Computed values

compound & case & theory & remark & shortest bond length Co-Si [Å] & longest bond length Co-Si [Å] & bond length Co-In (to the adsorbate) [Å] \\
\hline
pristine CoSi2(111) terminated by a complete Si–Co–Si triple layer & surface Co atom (bonded to 7 Si, and to In of the adsorbate; 0.6 Å below the adsorbate-free surface's top heavy atom) beside reacted InCl3 (split into Cl2In (on Co and Si) and Cl (on Co and Si)), surface concentration Γ = 0.91 nm⁻² & r²SCAN+rVV10 & other products may be lower & 2.27 & 2.35 & 2.49 \\